Y2RuGa3 (space group R-3m) was studied in r²SCAN, where its interband ε2 (0.5 eV) equals 48, its interband ε2 (0.75 eV) equals 40, its interband ε2 (1 eV) equals 36, its interband ε2 (1.25 eV) equals 28, its interband ε2 (1.5 eV) equals 20 and its interband ε2 (2 eV) equals 19.

Within r²SCAN, monoclinic NaCu₂(SeO₄)₂(OH)₂ (space group C2/m) is found to have a shear modulus of 24.7 GPa, a Young's modulus of 63.3 GPa, a Poisson ratio of 0.28, a density of 4.03 g/cm³, a hydrostatic bulk modulus of 47.3 GPa and a universal anisotropy index of 0.49.

trigonal C₁₀H₈N₄S (space group P3₂21) was studied in r2SCAN+rVV10, where its mean Bader basin volume (C) equals 10.7 Å³, its mean Bader basin volume (H) equals 5.7 Å³, its mean Bader basin volume (N) equals 13.9 Å³ and its mean Bader basin volume (S) equals 25.4 Å³.

Within HSE06, CsIOF4 (space group Pnma) is found to have a theoretical least direct gap of 6.64 eV, a theoretical band gap with spin-orbit coupling of 6.49 eV and a theoretical least direct gap with spin-orbit coupling of 6.49 eV.